Computed values

r2SCAN+rVV10 run on MgCl₂(0001)/LaBr₃(101̄1) interface finished: work of separation = 0.123 J/m2, shortest nearest-neighbor distance across the interface = 3.47 angstrom, dipole-induced potential shift at the interface = -0.0101 eV